DFT results

* orthorhombic Ni5SiO4(BO3)2 (Pnma), double counting: following, bands: r2scan, kelvin: 600: r²SCAN+DMFT at 600 K fractional character of one magnetic ion type at the poorer band-gap edge from DMFT 50 %